Simulation summary

We ran vdW-DF2 on Sr2CaSnO (P4/mmm) and found that its calculated E_g is 0.00 eV.
When Ba2NaIn (Fm-3m) is calculated with SCAN+rVV10, the calculated E_g is 0.00 eV.